{"formula": "decomposition of adsorbed RhH(PF3)4 to adsorbed RhH(PF3)3 and adsorbed PF3 on Rh(111) with 7.6 preadsorbed H atoms per nm²", "case": "1.57 nm² cell", "xc": "r2SCAN+rVV10//rev-vdW-DF2", "remark": "the same calculation in rev-vdW-DF2 missed its lab check on clean surfaces' barriers; the slab's lower magnetic state isn't used; it binds differently on the clean surface; the clean surface's value is doubtful", "transition-state destabilization relative to the clean surface, both energies referenced to the gas (positive = less stable) [eV]": -0.29}
{"formula": "ALD surface step BH3* + Cl* → BH2* + HCl* on Ir(111) with 7.8 nm⁻² of preadsorbed Cl", "case": "1.03 nm² cell", "xc": "optB88-vdW//rev-vdW-DF2", "remark": "the same calculation in rev-vdW-DF2 missed its lab check on clean surfaces' barriers; the layer rearranges into a higher form than its reference, and a lower one may exist; the search may have missed a lower arrangement of the layer; it binds differently on the clean surface; the clean surface's value is doubtful; further bonds break past the saddle", "transition-state destabilization relative to the clean surface, both energies referenced to the gas (positive = less stable) [eV]": 1.53}
{"formula": "the reaction Mo(CO)6* → Mo(CO)5* + CO* on Mo(321) precovered with 10.8 O per nm²", "case": "1.67 nm² cell", "xc": "optB88-vdW//rev-vdW-DF2", "remark": "the same calculation in rev-vdW-DF2 missed its lab check on clean surfaces' barriers; the layer rearranges into a higher form than its reference, and a lower one may exist; the clean surface was searched harder than the layer; it binds differently on the clean surface", "transition-state destabilization relative to the clean surface, both energies referenced to the gas (positive = less stable) [eV]": 4.91}
{"formula": "the reaction CH3CH2OH* → CH3CH2O* + H* on Ru(0001) precovered with 1.3 dmbd per nm²", "case": "1.59 nm² cell, dmbd: 2,3-dimethylbutadiene", "xc": "RPBE//rev-vdW-DF2", "remark": "the clean surface's cell may differ in width", "transition-state destabilization relative to the clean surface, both energies referenced to the gas (positive = less stable) [eV]": 0.11}
{"formula": "the reaction Co(tmeda)Cl2* → Co(tmeda)Cl* + Cl* on Co/Si-terminated CoSi(100) precovered with 10.2 H per nm²", "case": "1.56 nm² cell, tmeda: tetramethylethylenediamine", "xc": "rev-vdW-DF2", "remark": "this method missed its lab check on clean surfaces' barriers; the clean surface was searched harder than the layer; it binds differently on the clean surface", "transition-state destabilization relative to the clean surface, both energies referenced to the gas (positive = less stable) [eV]": 2.20}
{"formula": "reaction Ni(dmap)2* → Ni(CH3N(CH3)CH2C(CH3)O)(dmap)* + H* on Ni/Si-terminated NiSi(111) precovered with 3.9 CH3 per nm²", "case": "1.54 nm² cell, dmap: 1-dimethylamino-2-propoxide", "xc": "r2SCAN+rVV10//rev-vdW-DF2", "remark": "the same calculation in rev-vdW-DF2 missed its lab check on clean surfaces' barriers; the barrier may be far too high, as the path may not begin at the reactant's lowest pose; the layer rearranges into a higher form than its reference, and a lower one may exist; the clean surface was searched harder than the layer; it binds differently on the clean surface", "transition-state destabilization relative to the clean surface, both energies referenced to the gas (positive = less stable) [eV]": 3.71}